{"formula": "manganese carbodiimide (11-20)", "sg": "R-3m, no. 166", "case": "MnCN2-terminated, with MnCN2 beneath", "xc": "r2SCAN", "moment within spheres of topmost atoms (Mn) [μB]": 3.89}
{"formula": "YPd2Ge (010)", "sg": "Pnma, no. 62", "case": "YGe-terminated, with Pd beneath", "xc": "r2SCAN", "work function [eV]": 3.59}
{"formula": "distorted inverse spinel lithium copper vanadate (121)", "case": "O-terminated, with a half layer of Li and 3 O beneath", "xc": "r2SCAN", "outer atoms move out from slab middle (O) [Å]": 0.10}
{"formula": "CaZn2As2", "sg": "P-3m1, no. 164", "case": "neutral vacancy on the arsenic sublattice, As-rich", "xc": "r2SCAN", "unrelaxed formation energy [eV]": 3.71, "change of net moment [μB]": 1}
{"formula": "chalcopyrite BeGeAs2 (101)", "case": "terminated by a half layer of As, with Be beneath, from the bulk band edges", "xc": "HSE06", "ionization energy [eV]": 4.88}
{"formula": "CuScSb2S5", "sg": "Cmc21, no. 36", "case": "vacancy on the sulfur sublattice, 4a site at x = 0, y = 0.15, z = 0.43, growth conditions giving the lowest defect formation energy", "xc": "r2SCAN+rVV10 with HSE06 band edges", "remark": "further charges may be stable", "formation energy with Fermi level in mid gap [eV]": 1.69}
{"formula": "Ag2MgSnSe4", "sg": "I-4, no. 82", "case": "vacancy on the selenium sublattice", "xc": "DD-RSH-CAM", "remark": "further charges may be stable", "transition level above valence band (+2/+1) [eV]": 0.48, "transition level below conduction band (+2/+1) [eV]": 1.28, "transition level above valence band (+1/0) [eV]": 0.56, "transition level below conduction band (+1/0) [eV]": 1.21}
{"formula": "double perovskite barium magnesium tungstate", "sg": "Fm-3m, no. 225", "case": "nitrogen substituting for oxygen", "xc": "r2SCAN with HSE06 band edges", "transition level above valence band (+3/+2) [eV]": 0.34, "transition level below conduction band (+3/+2) [eV]": 3.98, "transition level above valence band (+2/+1) [eV]": 1.08, "transition level below conduction band (+2/+1) [eV]": 3.23, "transition level above valence band (+1/0) [eV]": 1.46, "transition level below conduction band (+1/0) [eV]": 2.86}
{"formula": "disilicon dinitride oxide", "sg": "Cmc21, no. 36", "case": "complex of fluorine substituting for oxygen and a vacancy on the silicon sublattice", "xc": "HSE06", "remark": "F_O–v_Si(-3) may not be converged; shallow levels aren't counted", "lowest stable charge [e]": -3}
{"formula": "NiAs-type ScTe", "sg": "P63/mmc", "case": "dilute Pd solute", "xc": "r2SCAN+rVV10", "remark": "it replaces Te; with a chemical potential of -2.6 eV for the replaced atom", "heat of solution from its element [eV]": -0.69}
{"formula": "clinopyroxene ZnSiO3", "sg": "C2/c", "case": "self-trapped hole", "xc": "r2SCAN", "trapping energy [eV]": 0.60, "level above valence band [eV]": 1.96, "distortion energy [eV]": 1.36, "hopping barrier [eV]": 0.19}
{"formula": "SrSe2F10", "sg": "C2/c", "case": "(40-1) surface, ending in half a plane of F over SeF, F, F, half a plane of F, Sr, 2 F, F, F, SeF, SeF, F, F, 2 F and Sr", "xc": "r2SCAN+rVV10", "outer atoms move out from slab middle (F) [Å]": -0.08}
{"formula": "Cd2ZrF8·6H2O", "sg": "C2/c, no. 15", "xc": "r2SCAN+rVV10", "computed layer band gap [eV]": 5.78, "computed layer least direct gap [eV]": 5.78}
{"formula": "B1 magnesium oxide", "case": "complex of gallium substituting for magnesium and scandium substituting for magnesium", "xc": "r2SCAN", "lowest energy found relative to the nearest pair (charge +2, 4.21 Å apart) [eV]": -0.10}
{"formula": "Li4UO5", "sg": "I4/m", "case": "S on O's site, site 8h at 0.09 0.71 0", "xc": "HSE06", "remark": "further charges may be stable", "transition level above valence band (+3/+2) [eV]": 0.15, "transition level below conduction band (+3/+2) [eV]": 3.88, "transition level above valence band (+2/0) [eV]": 0.96, "transition level below conduction band (+2/0) [eV]": 3.08}
{"formula": "Nb2NiRuSn2", "sg": "I-42d, no. 122", "case": "nitrogen substituting for tin", "xc": "r2SCAN with HSE06 band edges", "remark": "further charges may be stable", "transition level above valence band (+1/0) [eV]": 0.37, "transition level below conduction band (+1/0) [eV]": 0.20}